DFT results

Compound & Space group & Case & Theory & Remark & Result \\
\hline
LiNbO2 & R3m & (11-20) surface, 10.1 Å film & DFT-LDA & doubtful: it includes the strain energy of another functional's geometry & γ_surf 2.65 J m-2 \\
Sr2CuGa & R3m & (11-20) surface, 6.5 Å film & WC & doubtful: it includes the strain energy of another functional's geometry & γ_surf 0.81 J m-2 \\
W2SnTe3SSe2 & - & freestanding sheet & r2SCAN+rVV10 & doubtful: it includes the strain energy of another functional's geometry & mixing energy relative to isostructural W2SnS4Se2 and W2SnTe4Se2 sheets 25.63 meV/atom \\
SbPTe3 & C2/m, no. 12 & - & HSE06+D3(BJ) & doubtful & calculated bandgap energy 0.22 eV \\
C16 Al2Cu & - & Mg_Cu, Mg doping level: 6.25% & HSE & doubtful: the k-mesh, or the interpolation on it, may be too coarse & density of electronic states g(E) within roughly 0.4 eV on either side of the Fermi level 0.286 states/eV per atom \\
ordered PbCd3Se2Te0.5S1.5 & Fmm2, no. 42 & - & GGA-PBEsol & - & cell volume per atom 30.0 Å³ per atom \\
Hf3N2O3 & Cmc21, no. 36 & Va_N[0] (3-fold site), 32-atom cell, μi = μi(pure element) & vdW-DF-cx & doubtful: it includes the strain energy of another functional's geometry & formation energy 5.32 eV \\
MnCo7 & Fm-3m, no. 225 & He_i[0], 32-atom cell, Co-rich growth conditions & GGA-PBEsol & - & formation energy 4.62 eV \\
CrIrGa2 & Fm-3m, no. 225 & Si_Ga, 1-in-16 replacement & r²SCAN & - & a 6.079 Å; mean dopant-site bond length (CN = 8) 2.568 Å; volumetric strain based on volume per atom -0.082 % \\
Cs2ReFBr5(100) slab & I4mm, no. 107 & d_slab = 7.5 Å & GGA-PBEsol & not the ground state & EA 4.42 eV \\
In3Bi3Se8 & R-3m, no. 166 & Te_Bi, 1-in-6 replacement & r2SCAN+SOC & - & density of electronic states g(E) within roughly 0.4 eV on either side of the Fermi level 0.271 states/eV per atom \\
CaGa2O4 & Fd-3m, no. 227 & Va_Ga[0], calculated in a cell of 28 atoms & r2SCAN+D3(BJ) & - & calculated largest spacing between adjacent energy levels near the Fermi level 2.878 eV; calculated E_LUMO − E_HOMO 0.208 eV \\